Calculated properties

DD-PBE0 on HSE06 geometries run on cubic MgO in Fm-3m, chromium substitutional on magnesium, charge +2, spin 1, about C2h symmetry, nucleus: O with 1 Cr at 1.92 Å and 5 Mg at 2.14 to 2.35 Å, 1.92 Å from the atom with the most spin, mean of 4 alike finished: isotropic ¹⁷O HFCC = 1.04 MHz, electron–nuclear dipolar coupling constant T for ¹⁷O (A∥ = A_iso + 2T) = -3.83 MHz, ¹⁷O quadrupolar coupling constant CQ = -2.93 MHz, spin density integrated over the atom's Voronoi cell = -0.011 electrons
DFT-HSE06 run on wurtzite AlN in P63mc, Hf on Al's site next to O on N's site, charge +1, spin 1/2, about C1 symmetry, nucleus: O with 3 Al at 1.86 to 2.02 Å and 1 Hf at 2.13 Å, part of the defect, 2.13 Å from the atom with the most spin finished: isotropic ¹⁷O HFCC = -71.0 MHz, electron–nuclear dipolar coupling constant T for ¹⁷O (A∥ = A_iso + 2T) = -10.2 MHz, ¹⁷O quadrupolar coupling constant CQ = -1.52 MHz, quadrupole asymmetry parameter = 0.58, spin density integrated over the atom's Voronoi cell = 0.093 electrons, local s-channel spin population (PAW-sphere projection) = 0.007 electrons
DFT-HSE06 run on monoclinic InGaZnO4 in P2/m, hafnium substitutional on indium adjacent to a zinc-on-gallium antisite defect, Ga and Zn ordered in rows, charge +1, spin 1/2, on the In site with 6 O at a mean 2.19 Å, about Cs symmetry, nucleus: O with 1 Ga at 1.95 Å and 3 In at 2.18 to 2.25 Å, 2.69 Å from the atom with the most spin finished: isotropic ¹⁷O HFCC = -3.29 MHz, electron–nuclear dipolar coupling constant T for ¹⁷O (A∥ = A_iso + 2T) = -6.29 MHz, ¹⁷O quadrupolar coupling constant CQ = -1.67 MHz, quadrupole asymmetry parameter = 0.50, spin density integrated over the atom's Voronoi cell = 0.033 electrons, local s-channel spin population (PAW-sphere projection) = 0.001 electrons
DD-PBE0 on HSE06 geometries run on alpha-Al2O3 in R-3c, germanium substitutional on aluminum adjacent to a germanium substitutional on aluminum, charge -1, spin 1/2, about C1 symmetry, nucleus: O with 3 Al at 1.85 to 1.98 Å and 1 Ge at 2.14 Å, 2.14 Å from the atom with the most spin (remark: this charge is never the stable one) finished: isotropic ¹⁷O HFCC = -42.5 MHz, electron–nuclear dipolar coupling constant T for ¹⁷O (A∥ = A_iso + 2T) = -8.22 MHz, ¹⁷O quadrupolar coupling constant CQ = 2.33 MHz, spin density integrated over the atom's Voronoi cell = 0.049 electrons